Calculated properties

With r²SCAN, we obtain for B4BaLa3O12 (space group R32, no. 155) a magnetic moment of 0.05 μB per atom.
Calculations on MnPt8 (space group Immm, no. 71) with r²SCAN yield a magnetic moment of 0.00 μB per atom.
With r2SCAN+U, we obtain for F8LiPbW (space group I-4, no. 82) a magnetic moment of 0.09 μB per atom.
With r2SCAN+U, we obtain for LuO6Pu2 (space group Immm, no. 71) a magnetic moment of 0.78 μB per atom.
With r2SCAN+U, we obtain for Fe3NbO14Si2Sr3 (space group P321, no. 150) a magnetic moment of 0.22 μB per atom.
With r2SCAN+U+rVV10, we obtain for AgI6Ni2 (space group P-31m, no. 162) a magnetic moment of 0.00 μB per atom.
With r2SCAN+U, we obtain for CoF6K2Li (space group Immm, no. 71) a magnetic moment of 0.00 μB per atom.
With r2SCAN+rVV10, we obtain for At2Fe (space group Ibam, no. 72) a magnetic moment of 0.00 μB per atom.
Calculations on CaO8V4 (space group C2/m, no. 12) with r2SCAN+U yield a magnetic moment of 0.46 μB per atom.
Calculations on Cu2O4Pd (space group C2/m, no. 12) with r2SCAN+U yield a magnetic moment of 0.00 μB per atom.
Calculations on CoSnZn (space group Pnma, no. 62) with r²SCAN yield a magnetic moment of 0.00 μB per atom.
Calculations on B2Fe5Ti2V (space group P4/mbm, no. 127) with r²SCAN yield a magnetic moment of 0.05 μB per atom.
Calculations on GdMo5O8 (space group P2_1/c, no. 14) with r2SCAN+U yield a magnetic moment of 0.00 μB per atom.
With r2SCAN+rVV10, we obtain for C32Cl16CuN8 (space group C2/m, no. 12) a magnetic moment of 0.02 μB per atom.
With r²SCAN, we obtain for CaCuLa2 (space group P4/mmm, no. 123) a magnetic moment of 0.00 μB per atom.
With r²SCAN, we obtain for AgAl3Y3 (space group C2/m, no. 12) a magnetic moment of 0.08 μB per atom.
With r²SCAN, we obtain for Al4MnRh3 (space group Pmmm, no. 47) a magnetic moment of 0.00 μB per atom.
Calculations on Co6La12Pd (space group Im-3, no. 204) with r²SCAN yield a magnetic moment of 0.04 μB per atom.
With r2SCAN+U, we obtain for Mn3Cr(PO4)6 (space group R3) a magnetic moment of 0.26 μB per atom.
With r²SCAN, we obtain for Ba5Sn2 (space group Ibam, no. 72) a magnetic moment of 0.00 μB per atom.
With r2SCAN+U, we obtain for Ca2Mn2Si4O11(OH)4·2H2O (space group C2, no. 5) a magnetic moment of 0.24 μB per atom.
With r2SCAN+U, we obtain for Br4Cl2NpRb2 (space group C2/m, no. 12) a magnetic moment of 0.00 μB per atom.
Calculations on FeMg2O3 (space group P-1, no. 2) with r2SCAN+U yield a magnetic moment of 0.00 μB per atom.
Calculations on Sc3WMn8 (space group P1) with r²SCAN yield a magnetic moment of 0.00 μB per atom.